r²SCAN+rVV10 predicts that a freestanding (101)-oriented ZrO2 thin film 4 cation layers thick, cut from the ferroelectric orthorhombic Pca2_1 phase (Ps along c, 1 × (F⁻ adsorbed on the + face, F replacing O on the − face) per cell of area 37 Å²) (remark: not checked against measurements) has a mean bond length of F bound to 1 cation (at the polarization's negative face) of 1.92 Å, a mean Bader charge of F bound to 1 cation (at the polarization's negative face) of -0.71 e, an average bond length of 3-fold coordinated O at the negative polar surface of 2.13 Å and a mean net atomic charge from Bader analysis for oxygen bonded to 3 cations on the face at the negative end of the polarisation of -1.32 e. r²SCAN+rVV10 gives an m-Hf0.5Zr0.5O2 (111) slab in vacuum (P21/c, 5 cation layers) (Hf/Zr/Hf/Zr plane sequence, 4 O replaced per side per 49 Å² cell, with 2 F for every O removed) (remark: not checked against measurements) a mean bond length of F bound to 1 cation (at the face with the lower vacuum level) of 1.90 Å, a mean Bader charge of F bound to 1 cation (at the face with the lower vacuum level) of -0.66 e, a mean bond distance from F to its 2 nearest-neighbor cations at the surface where the vacuum level is lower of 2.15 Å, an average Bader charge of F bonded to 2 cations at the surface with the lower vacuum level of -0.73 e, a mean bond distance from F to its 3 nearest-neighbor cations at the surface where the vacuum level is lower of 2.20 Å and an average Bader charge of F bonded to 3 cations at the surface with the lower vacuum level of -0.77 e.